{"formula": "BiGa2N3", "sg": "P3m1, no. 156", "xc": "DFT (LDA)", "E_f [eV/atom]": -0.18}
{"formula": "WC2", "sg": "P6222, no. 180", "xc": "AM05", "E_f [eV/atom]": 1.17}
{"formula": "MgZn3Se4", "sg": "Cm", "xc": "DFT-PBE", "E_f [eV/atom]": -0.83}
{"formula": "LiPSe2", "sg": "Cc", "xc": "WC", "remark": "doubtful: it includes the strain energy of another functional's geometry", "E_f [eV/atom]": -0.52}
{"formula": "chalcopyrite CuGaTe2", "sg": "I-42d, no. 122", "xc": "PET-MAD-S 1.6 (machine-learned potential)", "E_f [eV/atom]": -0.36, "experiment": "formation enthalpy -168.2 kJ/mol, or -0.4358 eV/atom"}
{"formula": "Y2HfO5", "sg": "Cmcm", "xc": "DFT-PBE", "E_f [eV/atom]": -3.60}
{"formula": "ZrCuP", "sg": "P-62m, no. 189", "xc": "PW91", "remark": "doubtful: it includes the strain energy of another functional's geometry", "E_f [eV/atom]": -0.78}
{"formula": "Ge5Si11", "sg": "Pm", "xc": "DFT-PBE", "E_f [eV/atom]": 0.03}